DFT results

| formula | space group | system | theory | remark | result |
|---|---|---|---|---|---|
| wurtzite GaN | - | F_N–Fe_Ga, charge +1, spin 2, about Cs symmetry | PBEsol on HSE06 geometries | - | net spin on all the F atoms 0.00 electrons; net spin on all the Fe atoms 3.46 electrons; net spin on all the Ga atoms 0.08 electrons; net spin on all the N atoms 0.47 electrons |
| rutile TiO2 | P42/mnm | F on O's site next to F on O's site, charge 0, spin 1, about C2 symmetry | PBEsol on HSE06 geometries | - | net spin on all the F atoms 0.00 electrons; net spin on all the O atoms 0.05 electrons; net spin on all the Ti atoms 1.95 electrons |
| zincblende SiGe | - | Fᵢ–Oᵢ, an ordered alloy, charge 0, spin 1/2, about Cs symmetry | r²SCAN on HSE06 geometries | this charge is never the stable one; sensitive to the k-mesh | net spin on all the F atoms 0.01 electrons; net spin on all the Ge atoms 0.61 electrons; net spin on all the O atoms 0.04 electrons; net spin on all the Si atoms 0.33 electrons |